Computed values

With r²SCAN, we obtain for inverse spinel magnesium indate(210) surface [P4$_{1}$22] (terminated by half a plane of Mg$_{2}$O$_{4}$ over MgIn$_{3}$O$_{4}$) an occupied surface-state level above the bulk VBM of 0.65 eV and a mean tensile surface stress (τ$_{11}$ + τ$_{22}$)/2 of 0.7 N/m. With r²SCAN+rVV10, we obtain for a randomly substituted solid solution of (Sb$_{x}$In$_{1-x}$)$_{2}$S$_{3}$ (x = 0.875) [Pnma] (remark: The cell didn't keep the structure that is given, since its atoms moved up to 1.0 Å from their sites, so its values are those of a distorted form) a ΔH$_{mix}$ of 6.7 meV atom⁻¹, an interaction parameter of mixing Ω$_{mix}$ of 0.154 eV per shared site, a ρ$_{calc}$ of 4.53 g/cm3 and a deviation from Vegard's law, (V − V$_{Vegard}$)/V$_{Vegard}$ of -0.4 %. Calculations on NiPtS$_{4}$ [C2/m] with HSE yield a calculated bandgap in the monolayer limit of 1.32 eV. With r²SCAN, we obtain for Ga and Zn on each other's sites in ZnInGaO4 [Cmcm] (charge: 0) a formation energy of a close antisite pair of 0.51 eV. Calculations on Pb$_{7}$SnTe$_{8}$(100) surface [Fm-3m] (terminated by Pb$_{3}$SnTe$_{4}$ over Pb$_{4}$Te$_{4}$, from the bulk band edges) with r²SCAN+rVV10 yield a conduction band minimum below the vacuum level of 3.71 eV. Calculations on interstitial N in Li2CN2 [I4/mmm] (in the growth that favours it most) with r²SCAN with HSE06 band edges yield a defect formation energy at the valence band maximum (q = +1) of 2.34 eV, a defect formation energy at the valence band maximum (q = 0) of 4.95 eV, a defect formation energy at the valence band maximum (q = -1) of 8.42 eV, a defect formation energy at the valence band maximum (q = -2) of 12.42 eV and a defect formation energy at the valence band maximum (q = -3) of 17.85 eV. Calculations on a self-trapped electron in HgZn3Te4 [Pmn21] with r²SCAN+rVV10 (remark: no self-trapped carrier was found) yield a self-trapping energy of 0.00 eV. Calculations on strontium bismuth tantalum oxide(010) surface [Aea2] (terminated by half a plane of O over Bi and, on the other side, terminated by half a plane of O over Ta) with r²SCAN yield a mean E$_{surf}$ of 1.15 J m⁻², an occupied surface-state level above the bulk VBM of 0.20 eV and a mean tensile surface stress averaged over in-plane directions of 0.1 N/m. Calculations on the (001) surface of Nb2S [P4/nmm] (ending in S over Nb) with r²SCAN+rVV10 yield an outward relaxation of surface S atoms relative to the slab center of 0.01 angstrom. Calculations on Ca$_\text{i}$ in calcium pyroselenite [Pbca] (in the growth that favours it most) with r²SCAN with HSE06 band edges (remark: further charges may be stable) yield a defect formation energy at the valence band maximum (q = +2) of -0.57 eV, a defect formation energy at the valence band maximum (q = +1) of 1.58 eV and a defect formation energy at the valence band maximum (q = 0) of 4.16 eV. Calculations on Sn$_\text{As}$ in As$_{2}$SeS$_{2}$ [P2$_{1}$/c] (site 4e at 0.29 0.67 0.98) with HSE yield a transition level ε(+/0) measured from the VBM of 0.24 eV, a transition level ε(+/0) measured down from the CBM of 1.55 eV, a transition level ε(0/-) measured from the VBM of 0.75 eV and a transition level ε(0/-) measured down from the CBM of 1.04 eV. Calculations on Lu$_\text{i}$ in BaLu$_{2}$O$_{4}$ [Pnma] with DD-RSH-CAM (remark: further charges may be stable) yield a zero-phonon line for hole capture in charge state +2 of 5.34 eV, a relaxation energy for hole capture in charge state +2 of 0.60 eV, an average phonon energy ⟨ħω⟩ for hole trapping at a defect of charge +2 of 54 meV, a lower bound on the Huang–Rhys factor S for hole capture in charge state +2 of 11.1, a ΔE$_{b}$ (classical, nonradiative hole capture, q = +2) of 9.33 eV and an E$_{em}$ (radiative h⁺ capture, initial charge +2) of 4.74 eV. Calculations on the (210) surface of CoSb2O4 [P42/m] (ending in half a plane of Co over SbO2) with r²SCAN+U yield a surface energy per unit area of 0.52 J m⁻². With r²SCAN with HSE06 band edges, we obtain for v$_\text{O}$ in mullite-type Bi$_{2}$Al$_{4}$O$_{9}$ (site 4g at 0.14 0.07 0) (remark: further charges may be stable) a transition level ε(2+/+) measured from the VBM of 2.43 eV, a transition level ε(2+/+) measured down from the CBM of 1.66 eV, a transition level ε(+/0) measured from the VBM of 2.68 eV and a transition level ε(+/0) measured down from the CBM of 1.42 eV. With r²SCAN with HSE06 band edges, we obtain for K$_\text{Ba}$ in barium yttrium oxide [Pnma] a transition level ε(0/-) measured from the VBM of 0.75 eV and a transition level ε(0/-) measured down from the CBM of 4.09 eV. Calculations on Sc$_{3}$CuS(130) surface [Cmcm] (terminated by ScCu over 2 Sc) with r²SCAN yield a vacuum work function of 3.46 eV. With HSE, we obtain for K$_{2}$Y$_{4}$Cu$_{4}$Se$_{9}$(20-1) surface [C2/m] (terminated by K over half a plane of Se, Se, Cu and YCu, from the bulk band edges) a conduction band minimum below the vacuum level of 2.04 eV. With r²SCAN, we obtain for MnFeCuGe$_{2}$(101) surface [Pmma] (terminated by Ge over MnCu) a vacuum work function of 4.58 eV. Calculations on Pt$_\text{i}$ in rubidium chloroplatinate [Fm-3m] (in the growth that favours it most) with r²SCAN+rVV10 with HSE06 band edges (remark: further charges may be stable) yield a defect formation energy at the valence band maximum (q = +4) of -1.42 eV, a defect formation energy at the valence band maximum (q = +3) of -1.20 eV, a defect formation energy at the valence band maximum (q = +2) of -1.10 eV, a defect formation energy at the valence band maximum (q = +1) of 0.34 eV, a defect formation energy at the valence band maximum (q = 0) of 2.05 eV and a defect formation energy at the valence band maximum (q = -1) of 4.45 eV. Calculations on ordered Sn$_{0.5}$Ge$_{0.5}$Te(100) surface [Pnma] (terminated by 2 Te over Sn, from the bulk band edges) with HSE yield a conduction band minimum below the vacuum level of 4.13 eV. Calculations on a randomly substituted solid solution of Zn$_{x}$Mg$_{1-x}$GeP$_{2}$ (x = 0.625) [I-42d] with HSE yield a gap from the valence-band maximum to the conduction-band edge at zone-boundary k = (0.5, 0.5, 0) of 2.16 eV. Calculations on P on Te's site in ZnTe [F-43m] (in the growth that favours it most) with r²SCAN+rVV10 with HSE06 band edges yield a formation energy ΔE$_{f}$ with the Fermi level at the center of the bandgap of -0.08 eV. Calculations on S vacancy in KPt2S3 [R-3m] with r²SCAN with HSE06 band edges yield a number of unpaired spins in charge state +2 of 0.00, a number of unpaired spins in charge state +1 of 1, a number of unpaired spins in charge state 0 of 0.00 and a number of unpaired spins in charge state -1 of 1. With r²SCAN+rVV10 with HSE06 band edges, we obtain for As on Se's site in TeSe2 [R-3m] a number of unpaired spins in charge state +3 of 0.00, a number of unpaired spins in charge state +2 of 1 and a number of unpaired spins in charge state -1 of 0.00. With HSE, we obtain for the C$_\text{Al}$-Ti$_\text{Al}$ associate in corundum (aluminum(III) oxide) (remark: C_Al–Ti_Al(0) has rearranged away from the named sites; C_Al–Ti_Al(-1) has rearranged away from the named sites) a transition level ε(0/-) measured from the VBM of 5.09 eV and a transition level ε(0/-) measured down from the CBM of 3.01 eV. Calculations on the (110) surface of Sc5Te2 [Cmcm] (ending in Sc over Sc and Te) with r²SCAN yield a vacuum work function of 3.16 eV. With r²SCAN, we obtain for LaY$_{3}$S$_{6}$(001) surface [P2$_{1}$/m] (terminated by S over YS) a surface energy per unit area of 0.94 J m⁻². With r²SCAN+rVV10, we obtain for Ca2ICl3 [C2/m] a shortest Ca–Cl distance of 2.72 angstrom and a shortest Ca–I distance of 3.10 angstrom. With r²SCAN+rVV10 with HSE06 band edges, we obtain for F$_\text{S}$ in InGeS$_{3}$ [P-31m] a transition level ε(+/0) measured from the VBM of 1.01 eV, a transition level ε(+/0) measured down from the CBM of 0.90 eV, a transition level ε(0/-) measured from the VBM of 1.01 eV and a transition level ε(0/-) measured down from the CBM of 0.90 eV. With r²SCAN with HSE06 band edges, we obtain for H$_\text{i}$ in cubic iron diselenide (in the growth that favours it most) a defect formation energy at the valence band maximum (q = +1) of 0.32 eV and a defect formation energy at the valence band maximum (q = 0) of 1.89 eV. With r²SCAN with HSE06 band edges, we obtain for As$_\text{S}$ in Ag$_{3}$Cu$_{3}$P$_{2}$S$_{8}$ [P1] (site 1a at 0.86 0.82 0.28) (remark: further charges may be stable) a transition level ε(0/-) measured from the VBM of 1.07 eV and a transition level ε(0/-) measured down from the CBM of 1.26 eV. With r²SCAN with HSE06 band edges, we obtain for N$_\text{O}$ in strontium orthogermanate [Fddd] a zero-phonon line for hole capture in charge state -1 of 2.92 eV, a relaxation energy for hole capture in charge state -1 of 1.01 eV, an average phonon energy ⟨ħω⟩ for hole trapping at a defect of charge -1 of 52 meV, a lower bound on the Huang–Rhys factor S for hole capture in charge state -1 of 19.5, a ΔE$_{b}$ (classical, nonradiative hole capture, q = -1) of 0.90 eV and an E$_{em}$ (radiative h⁺ capture, initial charge -1) of 1.91 eV.